{"compound": "orthorhombic Ga4BSb5", "space_group": "#44", "method": "PET-OMAD-S (machine-learned potential)", "bulk modulus B [GPa]": 55}
{"compound": "rhombohedral rubidium lead phosphide (Rb4PbP2)", "space_group": "#166", "method": "MACE-MPA-0 (machine-learned potential)", "bulk modulus B [GPa]": 11}
{"compound": "Ga4TeS3", "space_group": "P3m1", "method": "PBEsol+D3(BJ)", "bulk modulus B [GPa]": 39}
{"compound": "Mn4Fe3Ni", "space_group": "P4/mmm", "method": "DFT-PBEsol", "bulk modulus B [GPa]": 223}